At the r2SCAN+rVV10 level, BCl3 on the bare Ge(111) (2×2) adatom–rest-atom surface (coverage 0.60 per nm², intact) (remark: at best metastable, as a reacted form is lower in r2SCAN+rVV10) shows an E_def(surface) of 0.27 eV, an adsorbate deformation energy of 1.32 eV, an interaction energy between the distorted adsorbate and distorted surface of -2.60 eV, a ΔE_c,nl on adsorption (nonlocal dispersion term) of -0.32 eV, a zero-point vibrational energy difference upon adsorption of 0.00 eV and a highest normal-mode wavenumber of the adsorbate in the harmonic approximation of 685 cm-1.